At the GGA-PBEsol level, GeTe (space group P63/mmc, #194) shows an average band velocity magnitude at E_F of 6.694 10⁵ m/s.
At the GGA-PBE level, ZrSi (space group P63/mmc) shows an average band velocity magnitude at E_F of 4.049 10⁵ m/s.
At the DFT-LDA level, InGaNSb (space group R3m, #160) (remark: doubtful) shows an average band velocity magnitude at E_F of 4.127 10⁵ m/s.
According to GGA-PBEsol, HgZnBiBr (space group P3m1, #156) (remark: doubtful) has an average band velocity magnitude at E_F of 3.502 10⁵ m/s.